Calculated properties

When MnN [I4/mmm] is calculated with r²SCAN, the largest atomic moment is 3.44 μB, the magnetisation is 0.00 T, the size of the spin polarisation at Fermi level is 0.00 % and the lead of parallel spins over the best other order is -168 meV per magnetic atom. As measured, MnN (θ, tetragonally distorted rocksalt, I4/mmm) has an ordered moment of 3.3 μB (for Mn, 298 K, neutron powder diffraction).

When Y₂Se₂S [Pnma] is calculated with HSE, the calculated least direct gap is 1.28 eV and the calculated band gap with spin-orbit coupling is 1.17 eV.

When the (21-30) surface of La3Th2Si3C [P63/mcm] is calculated with r²SCAN, the work function is 2.98 eV.

When CsDyCdSe3 [Cmcm] is calculated with r²SCAN, the energy of formation is -1.61 eV per atom.